Fm-3m RbCl(110) on R-3c Al2O3(01-12)
functional: r²SCAN+rVV10 with HSE06 band edges
Ev(film) - Ev(substrate): -0.0754 eV
Ec(film) - Ec(substrate): -1.98 eV

film of hexagonal WS2(0001) on orthorhombic InBr(010)
functional: r²SCAN+rVV10 with HSE06 band edges
Ev(film) - Ev(substrate): -0.767 eV
Ec(film) - Ec(substrate): -0.569 eV

film of rhombohedral IrF3(01-12) on HfO2(010) (Pbca)
functional: r²SCAN+rVV10 with HSE06 band edges
Ev(film) - Ev(substrate): 2.03 eV
Ec(film) - Ec(substrate): -0.752 eV

film of cubic CsH(110) on cubic Si(110)
functional: r²SCAN+rVV10 with HSE06 band edges
Ev(film) - Ev(substrate): -1.57 eV
Ec(film) - Ec(substrate): 0.532 eV

Pm-3m KTaO3(110) on Fd-3m Si(110)
functional: r²SCAN+rVV10 with HSE06 band edges
Ev(film) - Ev(substrate): -3.38 eV
Ec(film) - Ec(substrate): -1.07 eV

film of trigonal BaMg2P2(10-11) on trigonal BaMg2Bi2(0001), coincidence cell 2
functional: r²SCAN+rVV10 with HSE06 band edges
Ev(film) - Ev(substrate): -1.11 eV
Ec(film) - Ec(substrate): 0.0718 eV

film of rhombohedral NaInSe2(10-14) on cubic Ge(100)
functional: r²SCAN+rVV10 with HSE06 band edges
Ev(film) - Ev(substrate): -1.90 eV
Ec(film) - Ec(substrate): -0.791 eV

film of rhombohedral ZnSnF6(01-12) on perovskite YScO3(110)
functional: r²SCAN+rVV10 with HSE06 band edges
Ev(film) - Ev(substrate): -3.27 eV
Ec(film) - Ec(substrate): -3.25 eV

P4/nmm PrOBr(001) on F-43m BN(100)
functional: r²SCAN+rVV10 with HSE06 band edges
remark: 4f levels left out
Ev(film) - Ev(substrate): -1.49 eV
Ec(film) - Ec(substrate): -1.91 eV

film of perovskite YCrO3(001) on cubic Si(110)
functional: r²SCAN+rVV10 with HSE06 band edges
Ev(film) - Ev(substrate): -2.36 eV
Ec(film) - Ec(substrate): 0.959 eV

P43212 ZnP2(001) on R-3m BaNiF6(10-10)
functional: r²SCAN+rVV10 with HSE06 band edges
Ev(film) - Ev(substrate): 2.88 eV
Ec(film) - Ec(substrate): 1.02 eV

film of tetragonal ZnSnAs2(100) on cubic Ar(100)
functional: r²SCAN+rVV10 with HSE06 band edges
Ev(film) - Ev(substrate): 6.25 eV
Ec(film) - Ec(substrate): -3.52 eV

film of orthorhombic BaMgF4(010) on orthorhombic Al2TiO5(010)
functional: r²SCAN+rVV10 with HSE06 band edges
Ev(film) - Ev(substrate): -2.32 eV
Ec(film) - Ec(substrate): 2.42 eV

Fm-3m Li2O(111) on C2/m AlNbO4(001)
functional: r²SCAN+rVV10 with HSE06 band edges
Ev(film) - Ev(substrate): 1.63 eV
Ec(film) - Ec(substrate): 3.18 eV

F-43m CdS(110) on F-43m GaSb(110)
functional: r²SCAN+rVV10 with HSE06 band edges
Ev(film) - Ev(substrate): -1.93 eV
Ec(film) - Ec(substrate): -0.434 eV

P63mc CdS(10-10) on Pmc21 AlInN2(110) [wurtzite (10-10)]
functional: r²SCAN+rVV10 with HSE06 band edges
Ev(film) - Ev(substrate): 0.468 eV
Ec(film) - Ec(substrate): 0.144 eV